ordered Cs0.5Na0.5F in Pnma / r2SCAN+rVV10 / bulk modulus K 35 GPa
SiB31P32 in R3m / r2SCAN+rVV10 / bulk modulus K 168 GPa
KPdSn3 in I4mm / r2SCAN meta-GGA / bulk modulus K 52 GPa
HfW2C2 in R-3m / r2SCAN meta-GGA / bulk modulus K 306 GPa
TiCoGa4Ge in P4/mmm / r2SCAN meta-GGA / bulk modulus K 117 GPa
Hf3Ni3Sb4 in I-43d / r2SCAN meta-GGA / bulk modulus K 134 GPa
La4CuGaAs2F2 in P6_3/mmc / r2SCAN meta-GGA / bulk modulus K 72 GPa
Ta2Pd in P4/nmm / r2SCAN meta-GGA / bulk modulus K 210 GPa
CaCoGe in P4/nmm / r2SCAN meta-GGA / bulk modulus K 65 GPa
NiAuAl in P4/nmm / r2SCAN+rVV10 / bulk modulus K 168 GPa
titanium dioxide in Pm-3m / r2SCAN meta-GGA / bulk modulus K 147 GPa [experiment: TiO2 (rutile, P42/mnm): bulk modulus = 213.6 GPa (single crystal, 298 K, isothermal, ultrasonic)]
Ca2BiScO6 in P21/c / DFT (PBEsol) / bulk modulus K 141 GPa